## non-crystalline In-Ga oxide of metal composition In:Ga = 1:2, O atom (of a hydroxyl; neighbours Ga at 1.88 Å (which has 4 O), Ga at 1.91 Å (5 O); H at 0.984 Å; 0.98 Å from the defect) at interstitial H (charge +1; as a hydroxyl; nearest metals Ga at 2.6 Å, Ga at 2.6 Å, Ga at 2.7 Å, Ga at 3.1 Å and In at 3.3 Å)
r²SCAN with half a core hole results
remark: such values missed their lab check; a learned potential made the glass; includes a lasting rearrangement of the glass
E_onset(with defect) − E_onset(without defect) for the same atom's O K-edge absorption: 1.96 eV
O K-edge absorption centroid shift relative to the same atom without the defect: 1.46 eV

## non-crystalline In-Zn oxide of metal composition In:Zn = 5:1, O atom (neighbours Zn at 1.97 Å (which has 4 O), In at 2.12 Å (6 O), In at 2.21 Å (6 O), In at 2.29 Å (3 O); 3.16 Å from the defect) at an O vacancy (charge 0; the missing O was bonded to 3 In; nearest metals In at 1.6 Å, In at 1.9 Å, In at 2.1 Å, In at 3.6 Å and In at 3.6 Å)
r²SCAN with half a core hole results
remark: such values missed their lab check; a learned potential made the glass
E_onset(with defect) − E_onset(without defect) for the same atom's O K-edge absorption: -0.36 eV
O K-edge absorption centroid shift relative to the same atom without the defect: -0.17 eV

## non-crystalline Ga-Zn oxide of metal composition Ga:Zn = 1:1, O atom (neighbours Ga at 1.80 Å (which has 4 O), Zn at 1.95 Å (4 O), Zn at 1.98 Å (4 O); 3.4 Å from the defect) at an O vacancy (charge 0; the missing O was bonded to 2 Ga and 1 Zn; nearest metals Ga at 1.5 Å, Ga at 1.7 Å, Zn at 2.5 Å, Ga at 3.5 Å and Ga at 3.8 Å)
LAK with a full core hole on r²SCAN geometries results
remark: such values missed their lab check; a learned potential made the glass
E_onset(with defect) − E_onset(without defect) for the same atom's O K-edge absorption: -0.35 eV
O K-edge absorption centroid shift relative to the same atom without the defect: 0.13 eV

## reduced-density amorphous InGaZnO4 (ρ = 5.24 g cm⁻³), O atom (neighbours Ga at 1.84 Å (which has 4 O), Ga at 1.88 Å (3 O), In at 2.07 Å (5 O); 2.97 Å from the defect) at an O vacancy (charge 0; the missing O was bonded to 1 In, 1 Ga and 1 Zn; nearest metals Ga at 1.5 Å, Zn at 1.7 Å, In at 2.3 Å, Zn at 3.0 Å and Zn at 3.2 Å)
r²SCAN with a full core hole results
remark: such values missed their lab check; a learned potential made the glass; the structure isn't a minimum in HSE06
E_onset(with defect) − E_onset(without defect) for the same atom's O K-edge absorption: -0.56 eV
O K-edge absorption centroid shift relative to the same atom without the defect: -0.01 eV